DFT results

Crystal & System & Functional & Remark & Gibbs free energy of the reactant complex relative to the separated reactants at 25 °C [kJ mol⁻¹] & Gibbs free energy change at 25 °C from the separated reactants to transition state 1 (Zn-O bond-forming step) [kJ mol⁻¹] & G_rel of the intermediate after coordination of a new non-water ligand to the metal and before bond cleavage (25 °C, reference: separated reactants) [kJ mol⁻¹] & G(TS2) − G(separated reactants) for the Zn–Te bond-breaking step at 25 °C [kJ mol⁻¹] & Gibbs free energy of the product complex relative to the separated reactants at 25 °C [kJ mol⁻¹] \\
\hline
the aqueous cleavage of the Zn-Te bond of Zn(OH)(H2O)2-TeH (a cluster model of ZnTe) by H3PO4 & 3 further explicit waters, etchant at 1 mol/L, a path on which the metal first binds the new group & PBE0-D3(BJ)/SMD//B3LYP-D4 & this method missed its lab check; includes the metal's uptake of water; the metal may hold too few waters & -49.1 & -22.6 & -63.0 & -16.3 & -19.6 \\